Computed values

V₃O₅F (Pmn2₁, #31)
functional: r2SCAN+U
density: 4.53 g/cm³
energy above competing phases: -6 meV/atom

NaRuSiO₅ (C2/c, #15)
functional: r2SCAN
density: 4.25 g/cm³
energy above competing phases: 8 meV/atom
cohesive energy: 5.29 eV/atom

TiCuSi (Pnma, #62)
functional: r2SCAN
density: 5.68 g/cm³
energy above competing phases: -41 meV/atom
cohesive energy: 4.98 eV/atom
states at Fermi level: 0.56 per eV per atom

BiRuO5 (C2/c)
functional: r2SCAN+rVV10
density: 5.86 g/cm³
energy above competing phases: 145 meV/atom
cohesive energy: 4.29 eV/atom

NiCo₂SnO₆ (R3, #146)
functional: r2SCAN+U+rVV10
density: 6.71 g/cm³
energy above competing phases: 98 meV/atom

AuNbSbTe₄ (Cc, #9)
functional: r2SCAN+rVV10
density: 7.45 g/cm³
energy above competing phases: 83 meV/atom
cohesive energy: 3.56 eV/atom
states at Fermi level: 0.37 per eV per atom

Cu₂RuO₆ (P2₁/m, #11)
functional: r2SCAN
density: 4.24 g/cm³
energy above competing phases: 95 meV/atom
cohesive energy: 4.13 eV/atom
states at Fermi level: 0.17 per eV per atom

In₇Si (P2₁/m, #11)
functional: r2SCAN
density: 6.73 g/cm³
cohesive energy: 2.65 eV/atom
states at Fermi level: 0.42 per eV per atom